Computed values

Task: estimate the DFT-LDA result for N6Nb5 (P6_3/mcm, no. 193) (ε_biax = +3% in the (11-20) plane).
Answer: D(E) averaged from about 0.4 eV below to about 0.4 eV above EF 0.299 states/eV per atom, strain energy 33.94 meV atom⁻¹ and direction-averaged in-plane stress σip (positive for tension) 16.47 GPa